How well do first-principles methods describe arsenopyrite-type FeAsSe?

Band gap
- calculated, GW (G0W0 from r2SCAN): 0.71 eV
- calculated, rMGGAC: 0.74 eV
- calculated, mBEEF: 1.07 eV
- calculated, DFT-HSE06: 1.16 eV
- calculated, mBJ: 0.71 eV
- calculated, optB88-vdW: 0.45 eV
- calculated, EV93: 0.46 eV
- calculated, SCAN0: 1.87 eV
- calculated, r2SCANh: 1.18 eV
- calculated, DFT-r2SCAN: 0.56 eV
- calculated, HISS: 1.18 eV
- calculated, DFT-PBEsol: 0.54 eV
- calculated, HLE16: 0.33 eV
- calculated, DFT (LDA): 0.41 eV
- lab: 0.6 eV (arsenopyrite type, ceramic, thermal gap, from resistivity at 600-900 K, resistivity vs temperature)

Density
- calculated, DFT-PBEsol: 7.61 g/cm³
- calculated, DFT-r2SCAN: 7.4 g/cm³
- calculated, r2SCANh: 7.49 g/cm³
- calculated, DFT-HSE06: 7.552 g/cm³
- calculated, r2SCAN+rVV10: 7.48 g/cm³
- lab: 7.24 g/cm³ (arsenopyrite type, 298 K, X-ray density)